1. AlMoI$_2$Br$_4$ (Pmc2$_1$, #26): r²SCAN+U+rVV10 mass density 4.31 g/cm^3, energy above the lowest-energy combination of other phases 33 meV per atom
2. MnCrSbO$_6$ (P312, #149): GGA-PBE formation energy -1.55 eV per atom
3. BaLaCoPdO6 (R-3): r²SCAN+U formation energy -2.12 eV per atom
4. TmNi₃Be₂ (P6/mmm): GGA-PBE (remark: 4f moments left out) magnetic moment per atom 0.00 μB per atom
5. Tb$_2$AuGe$_6$ (Cm, #8): r²SCAN formation energy -0.43 eV per atom
6. KNiPdF$_5$ (Amm2, #38): r²SCAN+U magnetic moment per atom 0.00 μB per atom
7. Bi$_2$Sn$_5$I$_{10}$ (P$\bar{3}$m1, #164): r²SCAN+rVV10 formation energy -0.45 eV per atom
8. ScMg$_2$Ni$_7$B$_2$ (R$\bar{3}$m, #166): r²SCAN magnetic moment per atom 0.00 μB per atom
9. ZnP$_2$O$_6$ (C2/c, #15): GGA-PBE formation energy -1.99 eV per atom [expt.: ZnP2O6 (phase not stated): formation enthalpy -497.9 kcal/mol (single crystal, 298.15 K)]
10. BiFeO$_3$ (P2$_1$3, #198): r²SCAN+U magnetic moment per atom 0.00 μB per atom [expt.: BiFeO3 (perovskite): saturation moment per atom 0.01 μB (in a saturating field, 5 K, weak ferromagnetism of canted antiferromagnet, epitaxial film, SQUID magnetometry)]
11. ZnNi$_3$GaRuO$_8$ (R3m, #160): r²SCAN+U largest atomic magnetic moment 1.62 μB, saturation magnetization 0.24 T, E(lowest non-FM order) − E(FM) -95.7 meV per magnetic atom
12. PdSeS (P2$_1$, #4): vdW-DF3-opt2 magnetic moment per atom 0.00 μB per atom
13. BaNi$_2$P$_2$ (I4/mmm, #139): r²SCAN mass density 5.72 g/cm^3, atomization energy per atom 4.51 eV per atom, total density of states (TDOS) at E$_F$ 0.661 per eV per atom
14. Ca(O$_2$)$_2$ (P4$_2$/mnm, #136): r²SCAN volume 15.0 Å³ per atom
15. vacancy-ordered double perovskite Cs$_2$PtBr$_6$ (Fm$\bar{3}$m, #225): r²SCAN+rVV10 volume 33.0 Å³ per atom
16. Na2SrMnV2O8 (P21/c): r²SCAN (remark: the magnetic order is undecided) largest atomic magnetic moment 4.06 μB, saturation magnetization 0.32 T
17. CaLaYO$_4$ (Cmc2$_1$, #36): r²SCAN formation energy -3.58 eV per atom
18. KInBr$_2$ (Pnma, #62): r²SCAN optical dielectric constant calculated with r2SCAN 4.18
19. CsPbSb (P6$_3$mc, #186): r²SCAN+rVV10 volume 42.0 Å³ per atom
20. MgAg$_2$Zn (Fm$\bar{3}$m, #225): r²SCAN mass density 7.66 g/cm^3, energy above the lowest-energy combination of other phases 4 meV per atom, atomization energy per atom 2.36 eV per atom, total density of states (TDOS) at E$_F$ 0.25 per eV per atom
21. KTiCl$_3$ (P6$_3$/mmc, #194): rev-vdW-DF2 (remark: the magnetic order is undecided) magnetic moment per atom 0.00 μB per atom
22. Fe(OH)$_3$ (R3c, #161): PET-OMat, harmonic (on a structure that the potential relaxed and DFT didn't) lowest Γ-point optical phonon frequency from a machine-learned potential (negative if imaginary) -128 cm^-1, ω$_{max}$(Γ) (MLIP, no LO-TO splitting) 3502 cm^-1, lowest vibrational wavenumber among modes that double the unit cell (machine-learned force field, negative when imaginary) -62 cm^-1, imaginary soft-mode frequency from an ML potential (most negative value, 0 if none) -128 cm^-1, maximum phonon frequency (machine-learning potential) 3511 cm^-1
23. Bh CoPt (P$\bar{6}$m2, #187): r²SCAN mass density 15.78 g/cm^3, energy above the lowest-energy combination of other phases 91 meV per atom, atomization energy per atom 5.25 eV per atom, total density of states (TDOS) at E$_F$ 0.85 per eV per atom [expt.: CoPt (phase not stated): density 15.74 g/cm³ (annealed, partially ordered)]
24. Cd$_3$Ni$_2$F$_{12}$ (R3, #146): r²SCAN+U volume 13.3 Å³ per atom